Task: estimate the LAK on r²SCAN geometries result for an In atom (neighbours O at 2.15, 2.17, 2.18, 2.21, 2.23 and 2.24 Å; nearest metal Zn at 3.07 Å; 6.02 Å from the defect) at an O vacancy holding one H (charge 0; as H on metal; the missing O was bonded to 2 In, 1 Ga and 1 Zn; nearest metals Ga at 2.1 Å, In at 2.2 Å, Zn at 2.3 Å, In at 2.3 Å and Zn at 3.3 Å) in InGaZnO4 with an amorphous structure (remark: not checked against measurements; a learned potential made the glass; the structure isn't a minimum in HSE06; it may ionize in a larger cell; the isotropic part lacks core polarization; this form is never the stable one in HSE06).
Answer: ¹¹⁵In Fermi contact hyperfine coupling 78.0 MHz, principal value of A(¹¹⁵In) with the smallest magnitude 77.0 MHz, principal value of A(¹¹⁵In) with the second-largest magnitude 77.0 MHz and ¹¹⁵In HFCC (largest-magnitude principal component) 80.0 MHz